{"compound": "Rh", "space_group": "Fm-3m", "system": "cleavage through a sheet of V on Rh sites in the (111) plane, 4.0 V per nm² or 1 per 4 primitive cells of the plane, neutral cell, cut between atomic planes 2.19 Å apart", "method": "r²SCAN", "remark": "this method missed its lab check; r2SCAN probably overstates the clean faces' magnetism", "E_seg per V atom (bulk → relaxed cleavage surface, negative values weaken cohesion) [eV]": 0.42, "relaxed (W_sep − W_sep,pure)/W_sep,pure [%]": 5.9}